LiNbO3-type ZnGeO3, Se at the Zn position, 1 in 8; r2SCAN; lattice constant a: 5.043 Å; lattice constant c: 13.12 Å; mean distance from the doped site to its 3 nearest neighbours: 2.009 Å; change in volume per atom: 1.600 %
ordered Sn0.2Ge0.2Si0.6 [R-3m], Mg at the Sn position, 1 in 6; r2SCAN+SOC (remark: doubtful: it includes the strain energy of another functional's geometry); substitution energy: 1.3 eV
Ag3Pt [P-6m2]; OFR2; formation energy: 0.0 eV/atom
MnCrWNb [F-43m]; PBEsol; density of states within about 0.4 eV of the Fermi level: 0.600 states/eV per atom
Pb3CdSSe3 [Imm2]; r2SCAN+rVV10; electron effective mass: 0.42 m_e
AlInSr3Si2 [Imm2]; PET-MAD-S 1.6 (machine-learned potential) (remark: without LO-TO splitting); highest zone-center phonon: 362 cm-1
SnWNbS6 [Cm]; vdW-DF3-opt2 (remark: doubtful: it includes the strain energy of another functional's geometry); formation energy: -0.7 eV/atom
(010)-oriented InAuPt2La3Mg2 surface [Amm2], 6.6 Å film; AM05 (remark: doubtful: it includes the strain energy of another functional's geometry); surface energy: 1.3 J/m2
Pd2ScMg2 [P-3m1], Zn at the Mg position, 1 in 12; PBEsol; density of states within about 0.4 eV of the Fermi level: 0.546 states/eV per atom
Cs2CuAuI6 [I4/mmm], (100) surface, 16.1 Å film; PBEsol; surface energy: 0.1 J/m2
La7BiSb2N2 [I4/mmm]; PBEsol; density of states within about 0.4 eV of the Fermi level: 0.793 states/eV per atom; shear modulus (Hill average): 31.85 GPa; Young's modulus (Hill average): 82.73 GPa; elastic constant C11: 128.3 GPa; elastic constant C12: 29.88 GPa; elastic constant C13: 43.61 GPa
(001)-oriented PBr5 surface [Pbcm], 8.4 Å film; PBEsol; ionization potential: 6.1 eV
Al2Ni2PtRu [P4mm]; r2SCAN+rVV10; density of states within about 0.4 eV of the Fermi level: 0.827 states/eV per atom
ordered WS1.5Se0.5 [Imm2], neutral interstitial H atom, 24-atom cell, from the pure elements; GAM (remark: doubtful: it includes the strain energy of another functional's geometry); formation energy: 1.6 eV
Ta3NbV [C2/m], (100) surface, 6.6 Å film; r2SCAN; mean distance to the nearest neighbour: 2.683 Å; distance between the film's outermost nuclei: 5.186 Å; shortest distance between two atoms: 2.630 Å
Pd12PtCuV2 [I4/mmm]; PBEsol; volume: 14 Å³/atom